Crystal; Space group; Functional; Result
SrCa2Mg9; R-3m; r²SCAN; "mean Sr Bader volume 24.0 Å^3; mean Ca Bader volume 18.3 Å^3; mean Mg Bader volume 30.4 Å^3"
trizinc diantimonide (Zn3Sb2); P-421m; r²SCAN; "mean Zn Bader volume 16.8 Å^3; mean Sb Bader volume 33.1 Å^3"